DFT results

LiPt2Ga4 (#123) | r2SCAN meta-GGA | formation energy -0.66 eV/atom
NaYCu2O4 (#123) | r2SCAN+rVV10 | formation energy -1.94 eV/atom
ordered CoSe0.75S1.25 (#146) | r2SCAN meta-GGA | formation energy -0.39 eV/atom
La2CrOsO6 (P21/c) | r2SCAN meta-GGA | formation energy -2.67 eV/atom
HfCoB4 (#65) | r2SCAN meta-GGA | formation energy -0.61 eV/atom
CaMg2Sb2 (#164) | HSE06 hybrid DFT | formation energy -0.85 eV/atom
MnAu (#129) | r2SCAN meta-GGA | formation energy -0.30 eV/atom
PdClF (#4) | r2SCAN+rVV10 | formation energy -1.04 eV/atom